Simulation summary

formula  system  method  remark  result
perovskite CaTiO3  (001) film at +2% biaxial strain, space group Pmn21  r2SCAN+rVV10  not checked against measurements  Ti effective coordination number 5.6; largest Ti displacement magnitude u<sub>max</sub> from ideal positions 0.14 angstrom; largest O displacement magnitude u<sub>max</sub> from ideal positions 0.45 angstrom
Hf<sub>0.5</sub>Zr<sub>0.5</sub>O<sub>2</sub> in the tetragonal P42/nmc phase with 6.25% titanium substitution on the cation sublattice  clamped to the polar phase's (001) plane at -2% biaxial strain, in its own lowest orientation, one quasi-random Hf15Zr15Ti2O64 cell  r2SCAN+rVV10  -  effective coordination number of titanium 4.3; average first-shell bond length of Ti 1.893 angstrom; effective coordination number of hafnium 6.8; average first-shell bond length of Hf 2.129 angstrom; effective coordination number of zirconium 6.8; average first-shell bond length of Zr 2.139 angstrom
antipolar Pbca-ZrO<sub>2</sub> with 37.5% of the host cations replaced by titanium  stress-free, one quasi-random Zr20Ti12O64 cell  r2SCAN+rVV10  -  effective coordination number of titanium 6.4; average first-shell bond length of Ti 2.029 angstrom; effective coordination number of zirconium 6.8; average first-shell bond length of Zr 2.133 angstrom; effective coordination number of oxygen 3.3; average first-shell bond length of O 2.085 angstrom
Al-doped rutile TiO<sub>2</sub> with 2 Al replacing Ti and 1 O vacancy per 16 formula units  lowest arrangement found, (110) film clamped to the lattice of IrO2, space group Cm  r2SCAN+rVV10  not checked against measurements; the rutile cell can't hold a distortion that may lower it; for one orientation of the dopants  Ti effective coordination number 5; largest Ti displacement magnitude u<sub>max</sub> from ideal positions 0.48 angstrom; largest O displacement magnitude u<sub>max</sub> from ideal positions 0.21 angstrom
perovskite compound SrTiO<sub>3</sub>  (001) film clamped to the lattice of SrMoO3, space group Ima2  r2SCAN+rVV10  not checked against measurements  Ti effective coordination number 5.6; largest Ti displacement magnitude u<sub>max</sub> from ideal positions 0.15 angstrom; largest O displacement magnitude u<sub>max</sub> from ideal positions 0.16 angstrom
Ruddlesden-Popper Sr3Ti2O7  (001) film clamped to the lattice of SrMoO3, space group Fmm2  r2SCAN+rVV10  not checked against measurements; functionals give different space groups  Ti effective coordination number 5.8; largest Ti displacement magnitude u<sub>max</sub> from ideal positions 0.10 angstrom; largest O displacement magnitude u<sub>max</sub> from ideal positions 0.05 angstrom
Ti-site co-substituted SrTiO<sub>3</sub> perovskite (1 Ga + 1 Ta, 8-f.u. cell)  lowest arrangement found, stress-free, space group R3  r2SCAN+rVV10  not checked against measurements  Ti effective coordination number 5.9; largest Ti displacement magnitude u<sub>max</sub> from ideal positions 0.05 angstrom; average bond length d<sub>av</sub> of Ga 1.981 angstrom; length of the shortest bond to any gallium atom 1.977 angstrom; Ga effective coordination number 6; largest Ga displacement magnitude u<sub>max</sub> from ideal positions 0.02 angstrom
tetragonal (P42/nmc) ZrO2 with Ti on 6.25% of the cation sites  clamped to the polar phase's (001) plane at +1% biaxial strain, in its own lowest orientation, one quasi-random Zr30Ti2O64 cell  r2SCAN+rVV10  the tetragonal cell is distorted, and is tetragonal only on average  effective coordination number of titanium 4.4; average first-shell bond length of Ti 1.898 angstrom; effective coordination number of zirconium 6.2; average first-shell bond length of Zr 2.135 angstrom; effective coordination number of oxygen 3.0; average first-shell bond length of O 2.118 angstrom